First-principles data

We ran r2SCAN with HSE06 band edges on a Fe-for-Ca substitution (FeCa) in CaSr2O3 in #164 and found that its (0/-1) charge transition level above the VBM is 4.21 eV and its (0/-1) charge transition level below the CBM is 0.66 eV.
We ran r2SCAN with HSE06 band edges on a Li-for-Be substitution (LiBe) in zinc-blende BeTe and found that its (0/-1) charge transition level above the VBM is 0.13 eV and its (0/-1) charge transition level below the CBM is 2.57 eV.